DFT results

## Si(100)-(2×1), with one H on each dimer atom, band of the bend of SiH bonded to three Si (8 modes per cell) at the reacting site before the step Si-H* + SiCl4 → Si-SiCl3* + HCl, 1.2 nm² cell
rev-vdW-DF2 results
harmonic vibrational frequency (intensity-weighted average): 590 cm-1